Computed values

At the PBEsol+DMFT level, LaCo3Pd2 in Cmmm, orthorhombic (-3% strain applied along the [010] axis) shows a largest lasting moment of a d shell in the paramagnet of 1.217 μB, a largest instantaneous moment of a d shell of 1.724 μB and a mass enhancement of the quasiparticles of 3.453.

According to PBEsol+DMFT, NbFeIr6 in P-6m2, hexagonal (remark: not the ground state) has a largest lasting moment of a d shell in the paramagnet of 1.764 μB, a largest instantaneous moment of a d shell of 2.421 μB and a mass enhancement of the quasiparticles of 1.974.

According to PBEsol+DMFT, Ti2AlC in R-3m, rhombohedral has a largest lasting moment of a d shell in the paramagnet of 0.039 μB, a largest instantaneous moment of a d shell of 1.552 μB and a mass enhancement of the quasiparticles of 1.100.

At the PBEsol+DMFT level, La3RuZn2 in P4/mmm shows a largest lasting moment of a d shell in the paramagnet of 0.189 μB, a largest instantaneous moment of a d shell of 1.505 μB and a mass enhancement of the quasiparticles of 1.061.

According to PBEsol+DMFT, ZrNbAl4 in F-43m, cubic has a largest lasting moment of a d shell in the paramagnet of 0.023 μB, a largest instantaneous moment of a d shell of 1.746 μB and a mass enhancement of the quasiparticles of 1.043.

According to PBEsol+DMFT, ScPtRhIn in F-43m, cubic has a largest lasting moment of a d shell in the paramagnet of 0.131 μB, a largest instantaneous moment of a d shell of 1.160 μB and a mass enhancement of the quasiparticles of 1.092.

According to PBEsol+DMFT, NbWV2Ge2 in P4mm, tetragonal has a largest lasting moment of a d shell in the paramagnet of 0.174 μB, a largest instantaneous moment of a d shell of 1.812 μB and a mass enhancement of the quasiparticles of 1.151.

According to PBEsol+DMFT, Co4Mn3NiB4 in Amm2, orthorhombic has a largest lasting moment of a d shell in the paramagnet of 1.884 μB and a largest instantaneous moment of a d shell of 2.604 μB.

At the PBEsol+DMFT level, BaRhCoAs2 in I-4m2 shows a largest lasting moment of a d shell in the paramagnet of 0.358 μB, a largest instantaneous moment of a d shell of 1.481 μB and a mass enhancement of the quasiparticles of 1.320.

At the PBEsol+DMFT level, GaNbO4 (gallium orthoniobate) in I-4, tetragonal shows a largest lasting moment of a d shell in the paramagnet of 0.000 μB and a largest instantaneous moment of a d shell of 1.389 μB.

According to PBEsol+DMFT, Mn2FePt9 in P-3m1, trigonal has a largest lasting moment of a d shell in the paramagnet of 3.953 μB and a largest instantaneous moment of a d shell of 4.061 μB.

According to PBEsol+DMFT, MnCo4Pd in P2/m, monoclinic has a largest lasting moment of a d shell in the paramagnet of 3.636 μB and a largest instantaneous moment of a d shell of 3.775 μB.

According to PBEsol+DMFT, TaNbAsP in Pc, monoclinic has a largest lasting moment of a d shell in the paramagnet of 0.000 μB, a largest instantaneous moment of a d shell of 1.721 μB and a mass enhancement of the quasiparticles of 1.045.

According to PBEsol+DMFT, SmNi2P2 in Fmmm, orthorhombic (+3% biaxial strain parallel to (001)) has a largest lasting moment of a d shell in the paramagnet of 0.037 μB, a largest instantaneous moment of a d shell of 0.974 μB and a mass enhancement of the quasiparticles of 1.163.

At the PBEsol+DMFT level, Ag2CdVTe4 in I-42m, tetragonal (under uniaxial strain of -1.5% in the [001] direction, other dimensions fixed) shows a largest lasting moment of a d shell in the paramagnet of 1.437 μB, a largest instantaneous moment of a d shell of 2.245 μB and a mass enhancement of the quasiparticles of 2.477.

At the PBEsol+DMFT level, MnPtO4 in P-1, triclinic shows a largest lasting moment of a d shell in the paramagnet of 3.032 μB and a largest instantaneous moment of a d shell of 3.220 μB.